| Compound | System | Theory | Remark | σ_ion (total, electron impact, 10 eV) [Å²] | σ_ion (total, electron impact, 12 eV) [Å²] | σ_ion (total, electron impact, 15 eV) [Å²] | σ_ion (total, electron impact, 20 eV) [Å²] | σ_ion (total, electron impact, 30 eV) [Å²] | σ_ion (total, electron impact, 50 eV) [Å²] |
|---|---|---|---|---|---|---|---|---|---|
| gaseous IrO2(OH)2 | name: dihydroxodioxoiridium | binary-encounter-Bethe (BEB) theory on G0W0 levels//ωB97X-D3(BJ) | not checked against measurements | 0.0195 | 0.185 | 1.07 | 3.38 | 7.09 | 10.7 |
| gaseous Al(iPr)3 | name: triisopropylaluminium | binary-encounter-Bethe (BEB) theory on G0W0 levels//ωB97X-D3(BJ) | not checked against measurements | 0.426 | 1.27 | 4.65 | 12.0 | 22.2 | 29.8 |
| gaseous SiH(NsBu2) | name: (di-sec-butylamido)hydridosilicon | binary-encounter-Bethe (BEB) theory on G0W0 levels//ωB97X-D3(BJ) | not checked against measurements | 0.627 | 1.62 | 4.71 | 11.5 | 21.2 | 28.6 |
| gaseous AlHI | name: hydridoiodoaluminium | binary-encounter-Bethe (BEB) theory on G0W0 levels//ωB97X-D3(BJ) | not checked against measurements | 0.324 | 1.49 | 3.49 | 6.10 | 8.79 | 9.89 |
| gaseous InH2(NH2) | name: amidodihydridoindium | binary-encounter-Bethe (BEB) theory on G0W0 levels//ωB97X-D3(BJ) | not checked against measurements | 0.0882 | 0.568 | 1.63 | 3.40 | 5.74 | 7.76 |
| gaseous VO(OEt)3 | name: triethoxooxovanadium | binary-encounter-Bethe (BEB) theory on Hartree-Fock orbitals with an ωB97M-V threshold | not checked against measurements | 0.0152 | 0.207 | 1.41 | 5.91 | 13.7 | 21.0 |
| gaseous ZrF2Cl | name: chlorodifluorozirconium | binary-encounter-Bethe (BEB) theory on G0W0 levels//ωB97X-D3(BJ) | not checked against measurements | 0.218 | 0.434 | 1.32 | 3.47 | 6.43 | 9.04 |
| gaseous AlMe2(SiH3) | name: dimethyl(silyl)aluminium | binary-encounter-Bethe (BEB) theory on G0W0 levels//ωB97X-D3(BJ) | not checked against measurements | 0.114 | 0.761 | 2.80 | 6.70 | 11.6 | 14.7 |